GaAl$_3$P$_4$ in P$\bar{4}$3m, Ru$_{Al}$, ordered alloy / DD-RSH-CAM (remark: less sure for a partly filled d or f shell) / donor level (0/+) above E$_v$: 1.10 eV / donor level (0/+) below E$_c$: 1.36 eV / acceptor level (-/0) above E$_v$: 1.77 eV / acceptor level (-/0) below E$_c$: 0.69 eV
amorphous oxide of Ga and Zn in the atomic ratio 2:1, O atom (bonded to 2 Ga and 1 Zn; 3.19 Å from the defect) at an O vacancy (charge 0; the missing O was bonded to 3 Ga; nearest metals Ga at 1.4 Å, Ga at 1.5 Å, Ga at 2.8 Å, Ga at 3.4 Å and Ga at 3.6 Å) / LAK on r2SCAN geometries (remark: such values missed their lab check; a learned potential made the glass; includes a lasting rearrangement of the glass; the sign means little, as η is near 1) / ¹⁷O C_Q: -4.90 MHz